ScRhNiGa [F-43m] was studied in HISS (remark: without LO-TO splitting), where its top zone-centre optical mode equals 273 1/cm.
Within HSE12, rhombohedral GaIrMgSr [R3m] is found to have a computed E_gap of 0.00 eV.